Computed values

thermal ALD of Ru on Ru(0001) from Ru(trimethylenemethane)(CO)3, followed by NH3, doses: 10 Pa for 2 s then 100 Pa for 10 s, with 5 s purges, tmm: trimethylenemethane / a mean-field microkinetic model on r2SCAN+rVV10//rev-vdW-DF2 (worse than guessing on published processes) (remark: this model missed its lab check; the model has no sink for the precursor's carbon, so any that stays limits growth; unlimited, CVD-like growth from an endless supply of gas, with solid C favoured; the precursor alone deposits more if its residues can form a compound) / net Ru growth per cycle at 400 °C 0.94 atoms/nm²